First-principles data

According to r2SCAN meta-GGA, an orthorhombic Hf0.5Zr0.5O2 MIM capacitor with (001)-oriented W electrodes and one Zr replaced by La (8.1 Å into the orthorhombic Hf0.5Zr0.5O2 from the electrode's terminating plane at interface 2, site bound to 7 O atoms, 7.5×10¹³/cm²) (remark: one site in one model; not checked against measurements) has an energy to form the defect with electrons exchanged at the electrode Fermi level and atoms with dhcp lanthanum and hcp zirconium of 0.22 eV.

According to DFT (PBEsol), interstitial hydrogen in an m-HfO2(001) stack contacted on both sides by TaC(001) electrodes (1.9 Å from the outermost atomic plane of the electrode at interface 1, 7.5×10¹³ cm⁻²) (remark: one site in one model; not checked against measurements) has a formation energy at the metal gate Fermi level, chemical potential from H2 molecules of -0.16 eV.